| Crystal | Case | Method | Remark | Result |
|---|---|---|---|---|
| amorphous SiO2 surface at a coverage of 4.1 OH per nm² | C atom (in C5H9N2, which has no bond to the surface; bonded to H and 2 N) of reacted 1,3-dimethylimidazol-2-ylidene (turned into C5H9N2 (with H from the slab, with no bond to the surface)), adsorbed at a surface density of 0.69 × 10¹⁴ per cm² | r2SCAN on r2SCAN+rVV10 geometries | one small patch, and a learned potential made the glass; the surface is metastable, as it has a lower form; other products may be lower | Q_Bader of C (ground state) 1.05 e; Bader charge on core-ionised C, counting the hole's positive charge -0.18 e; gain in QTAIM electron population of the adsorbate due to the core hole (exaggerates the charge transfer) 0.07 |
| monoclinic hafnium oxide | Si–Si complex (Si(Hf)–Si(Hf)), charge 0, C1 symmetry, local vibrational mode: the highest of 2, mainly a stretch of O-Si | r2SCAN meta-GGA | its lab check passed, but had no case like this | harmonic isotope shift for ²⁸Si → ³⁰Si at both Si atoms of the defect -4.8 cm⁻¹; ¹⁶O → ¹⁸O isotope shift of the harmonic frequency for an O atom 1.65 Å from the defect Si atom -38.9 cm⁻¹ |
| conversion of adsorbed H2O and adsorbed fluorine into adsorbed HF and adsorbed OH on Rh(211) | - | optB88-vdW//rev-vdW-DF2 | the same calculation in rev-vdW-DF2 missed its lab check; the saddle is mainly another motion than the bond's breaking | energy barrier measured from the isolated adsorbed reactants 0.17 eV |
| melt-quenched amorphous InGaZnO4 (quench rate 270 K/ps) | In atom (bonded to 6 O; 3.04 Å from the defect) at an O vacancy holding two H (charge 0; as two H on metals; the missing O was bonded to 1 In, 1 Ga and 2 Zn; nearest metals Ga at 1.9 Å, Zn at 2.1 Å, Zn at 3.1 Å, In at 3.3 Å and In at 3.4 Å) | r2SCAN meta-GGA | not checked against measurements; a learned potential made the glass; includes a lasting rearrangement of the glass; with the core hole its sign may differ | initial-state contribution to the In 1s binding energy shift from the average over In atoms in the defect-free film -0.07 eV; initial-state contribution to the In 1s binding energy shift, referenced to the same atom with no defect present -0.09 eV |
| conversion of adsorbed CHCHC(O)CCHC and adsorbed oxygen into adsorbed CCHC(O)CCHC and adsorbed OH on Mo(110) | - | harmonic transition-state theory on r2SCAN+rVV10//rev-vdW-DF2 | the same calculation in rev-vdW-DF2 missed its lab check on barriers | log10 of the forward reaction rate per site in s⁻¹ at unit coverages and 200 °C -2.7; log10 of the forward reaction rate per site in s⁻¹ at unit coverages and 300 °C 0.1; log10 of the forward reaction rate per site in s⁻¹ at unit coverages and 400 °C 2.0; base-10 logarithm of the per-site reverse rate constant in s⁻¹ at 300 °C and unit coverages 8.8 |
| *Ir(C2H5)F5 + *H → *IrF5 + *C2H6 on the mixed Al/Ir-terminated IrAl(110) surface | - | harmonic transition-state theory on rev-vdW-DF2 | this method missed its lab check on barriers; only an estimate, as no saddle converged | log10 of the forward reaction rate per site in s⁻¹ at unit coverages and 200 °C 1.1; log10 of the forward reaction rate per site in s⁻¹ at unit coverages and 300 °C 3.0; log10 of the forward reaction rate per site in s⁻¹ at unit coverages and 400 °C 4.4; base-10 logarithm of the per-site reverse rate constant in s⁻¹ at 300 °C and unit coverages -6.4 |
| gaseous RhFCl2⁺ | quartet, cation of: dichlorofluororhodium | PBE0-D3(BJ)//ωB97X-D3(BJ) | a ground state's spin is unsure | Eel(doublet) − Eel(quartet) 0.31 eV |
| C at the Σ17 (410)[001] symmetric tilt grain boundary in fcc Cu | interstitial, 1.26 solute atoms per nm² | r2SCAN + Landauer transport | this method missed its lab check on pure metals' clean boundaries; may not be converged | ΔRA relative to the clean boundary 0.167 fΩ m²; AR 0.296 fΩ m²; ⟨R⟩, average electron reflection probability 25.2 %; ballistic Landauer conductance per unit area 0.8505 ×10¹⁵ S/m² |